| compound | symmetry | method | result |
|---|---|---|---|
| rhombohedral C$_3$NY$_8$ | R$\bar{3}$m | r2SCAN+rVV10 | layer thickness between outermost atomic planes 2.74 angstrom; single-layer strain on separation from the parent crystal -0.8 %; interlayer spacing in the crystal 6.06 angstrom; nearest atom-pair distance across the interlayer gap 3.94 angstrom |
| monoclinic C$_{11}$H$_{11}$NO$_5$Zn | P2$_1$ | r2SCAN+rVV10 | layer thickness between outermost atomic planes 9.33 angstrom; interlayer spacing in the crystal 7.98 angstrom; nearest atom-pair distance across the interlayer gap 1.64 angstrom |
| V2CTe2 | R-3m | r2SCAN+rVV10 | layer thickness between outermost atomic planes 5.88 angstrom; single-layer strain on separation from the parent crystal 0.0 %; interlayer spacing in the crystal 9.74 angstrom; nearest atom-pair distance across the interlayer gap 4.29 angstrom |
| triclinic GaSe$_2$ | P$\bar{1}$ | r2SCAN+rVV10 | layer thickness between outermost atomic planes 3.20 angstrom; interlayer spacing in the crystal 5.73 angstrom; nearest atom-pair distance across the interlayer gap 3.43 angstrom |
| monoclinic PdSe$_2$ | P2$_1$/c | r2SCAN+rVV10 | layer thickness between outermost atomic planes 1.52 angstrom; interlayer spacing in the crystal 3.91 angstrom; nearest atom-pair distance across the interlayer gap 3.32 angstrom |
| Pb3Bi2Se2S4 | R-3m | r2SCAN+rVV10 | layer thickness between outermost atomic planes 17.17 angstrom; single-layer strain on separation from the parent crystal -0.2 %; interlayer spacing in the crystal 19.95 angstrom; nearest atom-pair distance across the interlayer gap 3.69 angstrom |
| rhombohedral Ba$_8$PPd$_3$ | R$\bar{3}$m | r2SCAN+rVV10 | layer thickness between outermost atomic planes 3.37 angstrom; single-layer strain on separation from the parent crystal 0.8 %; interlayer spacing in the crystal 7.53 angstrom; nearest atom-pair distance across the interlayer gap 4.88 angstrom |
| monoclinic HfSe$_6$Zr | Pm | r2SCAN+rVV10 | layer thickness between outermost atomic planes 6.18 angstrom; interlayer spacing in the crystal 9.40 angstrom; nearest atom-pair distance across the interlayer gap 3.88 angstrom |
| AgAlP2Se6 | C2 | r2SCAN+rVV10 | layer thickness between outermost atomic planes 3.40 angstrom; interlayer spacing in the crystal 6.76 angstrom; nearest atom-pair distance across the interlayer gap 3.85 angstrom |
| rhombohedral CrSe$_8$Ti$_3$ | R$\bar{3}$m | r2SCAN+rVV10 | layer thickness between outermost atomic planes 3.11 angstrom; single-layer strain on separation from the parent crystal -0.3 %; interlayer spacing in the crystal 6.26 angstrom; nearest atom-pair distance across the interlayer gap 3.77 angstrom |
| monoclinic SSe$_3$Ti$_2$ | Pm | r2SCAN+rVV10 | layer thickness between outermost atomic planes 3.09 angstrom; single-layer strain on separation from the parent crystal 0.0 %; interlayer spacing in the crystal 6.03 angstrom; nearest atom-pair distance across the interlayer gap 3.58 angstrom |
| triclinic Br$_4$NaSe | P$\bar{1}$ | r2SCAN+rVV10 | layer thickness between outermost atomic planes 3.16 angstrom; interlayer spacing in the crystal 6.06 angstrom; nearest atom-pair distance across the interlayer gap 3.64 angstrom |
| monoclinic Bi(HSeO3)(SeO3) | Cc, #9 | r2SCAN+rVV10 | layer thickness between outermost atomic planes 6.07 angstrom; interlayer spacing in the crystal 7.52 angstrom; nearest atom-pair distance across the interlayer gap 1.71 angstrom |
| monoclinic S$_8$Ti$_5$ | Cm | r2SCAN+rVV10 | layer thickness between outermost atomic planes 8.66 angstrom; single-layer strain on separation from the parent crystal 0.0 %; interlayer spacing in the crystal 11.61 angstrom; nearest atom-pair distance across the interlayer gap 3.56 angstrom |
| monoclinic Br$_4$TiZr | Cm | r2SCAN+U+rVV10 | layer thickness between outermost atomic planes 3.96 angstrom; single-layer strain on separation from the parent crystal 0.0 %; interlayer spacing in the crystal 6.83 angstrom; nearest atom-pair distance across the interlayer gap 3.80 angstrom |
| orthorhombic NiSe$_5$ | Cmmm | r2SCAN+rVV10 | layer thickness between outermost atomic planes 3.81 angstrom; interlayer spacing in the crystal 6.65 angstrom; nearest atom-pair distance across the interlayer gap 3.36 angstrom |
| monoclinic Co$_2$NiO$_6$ | C2/m | r2SCAN+U+rVV10 | layer thickness between outermost atomic planes 1.88 angstrom; single-layer strain on separation from the parent crystal -0.2 %; interlayer spacing in the crystal 4.37 angstrom; nearest atom-pair distance across the interlayer gap 2.97 angstrom |
| monoclinic GeSe$_2$Sn | P2$_1$/m | r2SCAN+rVV10 | layer thickness between outermost atomic planes 2.77 angstrom; interlayer spacing in the crystal 5.64 angstrom; nearest atom-pair distance across the interlayer gap 3.40 angstrom |
| ThSbNSe2 | P4/nmm | r2SCAN+rVV10 | layer thickness between outermost atomic planes 11.35 angstrom; single-layer strain on separation from the parent crystal -0.2 %; interlayer spacing in the crystal 14.47 angstrom; nearest atom-pair distance across the interlayer gap 3.49 angstrom |
| monoclinic Br$_3$NY$_2$ | C2/m | r2SCAN+rVV10 | layer thickness between outermost atomic planes 5.78 angstrom; interlayer spacing in the crystal 8.10 angstrom; nearest atom-pair distance across the interlayer gap 3.65 angstrom |
| monoclinic PS$_2$ | C2 | r2SCAN+rVV10 | layer thickness between outermost atomic planes 2.57 angstrom; interlayer spacing in the crystal 4.76 angstrom; nearest atom-pair distance across the interlayer gap 3.29 angstrom |
| monoclinic CaNSr | P2$_1$/m | r2SCAN+rVV10 | layer thickness between outermost atomic planes 2.87 angstrom; interlayer spacing in the crystal 6.74 angstrom; nearest atom-pair distance across the interlayer gap 4.47 angstrom |
| Ca3Fe2O5Br2 | I4/mmm | r2SCAN+U+rVV10 | layer thickness between outermost atomic planes 9.87 angstrom; single-layer strain on separation from the parent crystal -0.2 %; interlayer spacing in the crystal 12.49 angstrom; nearest atom-pair distance across the interlayer gap 3.83 angstrom |
| orthorhombic Ga$_2$Te$_5$ | Cmc2$_1$ | r2SCAN+rVV10 | layer thickness between outermost atomic planes 4.08 angstrom; interlayer spacing in the crystal 6.78 angstrom; nearest atom-pair distance across the interlayer gap 3.77 angstrom |